manganese iron aluminum boride Mn2FeAl2B2 in Cmmm, orthorhombic; DFT (r2SCAN) (remark: doubtful: it includes the strain energy of another functional's geometry); formation energy from the elements -0.32 eV per atom
Y-Au-Zn compound Y4AuZn in P4/mmm, tetragonal; DFT (r2SCAN); formation energy from the elements -0.43 eV per atom
kesterite-type Cu2ZnGeTe4; hybrid DFT (HSE06) (remark: doubtful: it includes the strain energy of another functional's geometry); formation energy from the elements -0.31 eV per atom
Mo-Mn-Os-Zn compound MoMnOsZn in F-43m, cubic; DFT-PBEsol; formation energy from the elements 0.14 eV per atom